Simulation summary

When yttrium on the aluminum site complexed with yttrium on the aluminum site in w-AlN (charge -1, spin 1/2, about Cs symmetry, nucleus: N with 4 Al at 1.87 to 1.94 Å, 3.64 Å from the atom with the most spin) is calculated with r²SCAN on HSE06 geometries (remark: in a test radical the isotropic part was over 25% off the all-electron value), the a_iso(¹⁴N) is 23.6 MHz and the ¹⁴N anisotropic hyperfine constant b (A∥ = a + 2b) is 1.11 MHz.